{"compound": "gas-phase dissociation CoCp(CO)(N2)⁻ (in loosely held pieces) → CoCp(N2)⁻ + CO", "method": "ωB97M-V//ωB97X-D3(BJ)", "remark": "not checked against measurements; the double hybrid and the other functionals disagree; spin-contaminated", "dissociation energy at 0 K [eV]": 1.40}
{"compound": "gas-phase dissociation InCl2(hmds)⁺ → InCl2 + hmds⁺ (rearranged)", "system": "hmds: bis(trimethylsilyl)amido", "method": "ωB97M-V//ωB97X-D3(BJ)", "remark": "not checked against measurements", "dissociation energy at 0 K [eV]": 0.61}
{"compound": "gas-phase dissociation TiCl(NMe2)⁺ → TiCl + NMe2⁺ (rearranged)", "method": "ωB97M-V//ωB97X-D3(BJ)", "remark": "not checked against measurements", "dissociation energy at 0 K [eV]": 2.56}
{"compound": "gas-phase dissociation TaF4(SMe)⁺ → TaF4 + SMe⁺ (rearranged)", "method": "ωB97M-V//ωB97X-D3(BJ)", "remark": "not checked against measurements", "dissociation energy at 0 K [eV]": 1.79}
{"compound": "the gas-phase dissociation LaCl3(thf)⁻ → LaCl2(thf)⁻ (as loosely held pieces) + Cl", "system": "thf: tetrahydrofuran", "method": "ωB97M-V//ωB97X-D3(BJ)", "remark": "not checked against measurements", "dissociation energy at 0 K [eV]": 5.72}
{"compound": "the gas-phase dissociation W(vtms)(CO)4⁻ (rearranged) → W(CO)4⁻ + SiMe3(vinyl)", "system": "vtms: vinyltrimethylsilane", "method": "ωB97M-V//ωB97X-D3(BJ)", "remark": "not checked against measurements", "dissociation energy at 0 K [eV]": 1.76}
{"compound": "gas-phase dissociation YCl2(OtBu)⁺ → YCl2 + OtBu⁺ (rearranged)", "method": "ωB97M-V//ωB97X-D3(BJ)", "remark": "not checked against measurements", "dissociation energy at 0 K [eV]": 1.71}
{"compound": "the gas-phase dissociation Mg(OH)(Me-amd)⁺ → Mg(OH) + Me-amd⁺ (rearranged)", "system": "Me-amd: N,N'-dimethylacetamidinato", "method": "ωB97M-V//ωB97X-D3(BJ)", "remark": "not checked against measurements", "dissociation energy at 0 K [eV]": 4.97}
{"compound": "gas-phase dissociation MoCl(NCMe)2⁻ → MoCl(NCMe)⁻ (rearranged) + MeCN", "system": "NCMe: acetonitrile", "method": "ωB97M-V//ωB97X-D3(BJ)", "remark": "not checked against measurements; the ion may have a lower form", "dissociation energy at 0 K [eV]": 1.67}
{"compound": "gas-phase dissociation Co(SiH3)(CO)2⁺ (rearranged) → Co(SiH3)(CO)⁺ (rearranged) + CO", "method": "ωB97M-V//ωB97X-D3(BJ)", "remark": "not checked against measurements; spin-contaminated", "dissociation energy at 0 K [eV]": 1.28}
{"compound": "gas-phase dissociation Sb(SMe)3⁻ → Sb(SMe)2 + SMe⁻", "method": "ωB97M-V//ωB97X-D3(BJ)", "remark": "not checked against measurements", "dissociation energy at 0 K [eV]": 1.37}
{"compound": "the gas-phase dissociation MoF5(hmds)⁻ → MoF5 + hmds⁻", "system": "hmds: bis(trimethylsilyl)amido", "method": "ωB97M-V//ωB97X-D3(BJ)", "remark": "not checked against measurements", "dissociation energy at 0 K [eV]": 3.43}
{"compound": "the gas-phase dissociation Nb(SiMe3)F4⁻ → Nb(SiMe3)F3⁻ + F", "method": "ωB97M-V//ωB97X-D3(BJ)", "remark": "not checked against measurements", "dissociation energy at 0 K [eV]": 5.69}
{"compound": "the gas-phase dissociation La(SiMe3)Cl2⁺ → LaCl2 + SiMe3⁺", "method": "ωB97M-V//ωB97X-D3(BJ)", "remark": "not checked against measurements", "dissociation energy at 0 K [eV]": 1.57}
{"compound": "GaCl(NiPr2)⁻ formation by gas-phase elimination of atomic Cl from GaCl2(NiPr2)⁻", "method": "ωB97M-V//ωB97X-D3(BJ)", "remark": "not checked against measurements", "dissociation energy at 0 K [eV]": 3.20}
{"compound": "[InF3(CO)]⁻ (loosely associated fragments) → [InF2(CO)]⁻ (loosely associated fragments) + F in the gas phase", "method": "ωB97M-V//ωB97X-D3(BJ)", "remark": "not checked against measurements", "dissociation energy at 0 K [eV]": 3.62}
{"compound": "cleavage of free BCl2(NiPr2)⁺ into BCl(NiPr2) and Cl with the charge retained on the Cl fragment", "method": "ωB97M-V//ωB97X-D3(BJ)", "remark": "not checked against measurements", "dissociation energy at 0 K [eV]": 9.59}
{"compound": "gas-phase dissociation Pt(CO)3(CNMe)⁺ → Pt(CO)2(CNMe) + CO⁺", "system": "CNMe: methyl isocyanide", "method": "ωB97M-V//ωB97X-D3(BJ)", "remark": "not checked against measurements", "dissociation energy at 0 K [eV]": 7.48}